Simulation summary

Calculations on O5Ra3Si [I4/mcm] with r2SCAN yield a formation energy of -3.02 eV/atom. With r2SCAN+rVV10, we obtain for GeTa2Te4 [P2_1/c] a formation energy of -0.43 eV/atom. Calculations on NPt2V [R3m] with r2SCAN yield a formation energy of -0.44 eV/atom. With r2SCAN+rVV10, we obtain for F6O2TaV [Amm2] a formation energy of -3.17 eV/atom. With r2SCAN, we obtain for As16CaMg7Si8 [P1] a formation energy of -0.44 eV/atom. Calculations on MnO4Ti [P2_12_12] with r2SCAN+U yield a formation energy of -2.53 eV/atom. With r2SCAN, we obtain for Hf3KN4 [R3m] a formation energy of -1.57 eV/atom. With r2SCAN, we obtain for orthorhombic antiperovskite OSiSr3 a formation energy of -1.49 eV/atom. With rev-vdW-DF2, we obtain for BiGe5Se6 [P2_1/m] a formation energy of -0.21 eV/atom. Calculations on Ac5N14Th3Ti4 [P4mm] with r2SCAN yield a formation energy of -1.73 eV/atom. With B3LYP, we obtain for Cu16O24PbSi7 [Pm] a formation energy of -1.58 eV/atom. With r2SCAN, we obtain for MgS2Ti [P6_3/mmc] a formation energy of -1.53 eV/atom. With r2SCAN, we obtain for As6Co3NaNiSiZr6 [P3m1] a formation energy of -0.92 eV/atom. Calculations on Cu13O7 [C2/m] with r2SCAN+U+rVV10 yield a formation energy of -0.54 eV/atom. Calculations on CrCuO4 [P-1] with r2SCAN+U+rVV10 yield a formation energy of -1.31 eV/atom. With rev-vdW-DF2, we obtain for Br2CY2 [R-3m] a formation energy of -1.40 eV/atom. With r2SCAN+rVV10, we obtain for S5Sc5Se [C2/m] a formation energy of -2.15 eV/atom. Calculations on BaBi2O6 [P-31m] with vdW-DF-cx yield a formation energy of -1.45 eV/atom. With HSE06, we obtain for Ga2SeS [C2/c] a formation energy of -0.51 eV/atom. Calculations on Al4CScSe6Tl [F-43m] with r2SCAN+rVV10 yield a formation energy of -1.01 eV/atom. Calculations on CaLi2N6Na2Si2Sr2 [Cm] with r2SCAN yield a formation energy of -0.92 eV/atom. Calculations on Li4O5Te [P-1] with r2SCAN yield a formation energy of -1.93 eV/atom. Calculations on Y3CuO [Cmcm] with r2SCAN yield a formation energy of -1.35 eV/atom. With r2SCAN+rVV10, we obtain for InO2Rb [R-3m] a formation energy of -1.81 eV/atom. With rev-vdW-DF2, we obtain for emplectite BiCuS2 a formation energy of -0.33 eV/atom. Experiment gives it a formation enthalpy of -138.2 kJ/mol (298 K, EMF). Calculations on BaCl6Mg2 [P-31m] with r2SCAN yield a formation energy of -2.40 eV/atom. With r2SCAN+rVV10, we obtain for GaNZr2 [P6_3/mmc] a formation energy of -1.31 eV/atom. Calculations on BaGeLaPd4Si3 [P4/nmm] with PBEsol yield a formation energy of -0.84 eV/atom. Calculations on BiC6Hf8HgZn2 [P2_1/m] with r2SCAN yield a formation energy of -0.82 eV/atom. With r2SCAN+rVV10, we obtain for F3K3NbO3Tl [Aem2] a formation energy of -2.69 eV/atom. With r2SCAN+rVV10, we obtain for Li2AgSb [Cmcm] a formation energy of -0.45 eV/atom. Calculations on Hf4N8Y3 [R-3m] with r2SCAN yield a formation energy of -1.88 eV/atom.